Computed values

formula  symmetry  theory  result
Ba2ZnSnS5  #36  r²SCAN+rVV10  u_rms(Ba) along a at 298 K 0.092 Å; b-axis RMS displacement of Ba at 298 K 0.115 Å; 298 K rms displacement ⟨u_c²⟩^(1/2) of barium atoms 0.122 Å; u_rms(Zn) along a at 298 K 0.111 Å; b-axis RMS displacement of Zn at 298 K 0.119 Å; 298 K rms displacement ⟨u_c²⟩^(1/2) of zinc atoms 0.122 Å
Ba2Zn2As2O  #12  r2SCAN  u_rms(As) along a at 298 K 0.093 Å; b-axis RMS displacement of As at 298 K 0.088 Å; 298 K rms displacement ⟨u_c²⟩^(1/2) of arsenic atoms 0.096 Å; u_rms(O) along a at 298 K 0.086 Å; b-axis RMS displacement of O at 298 K 0.118 Å; 298 K rms displacement ⟨u_c²⟩^(1/2) of oxygen atoms 0.118 Å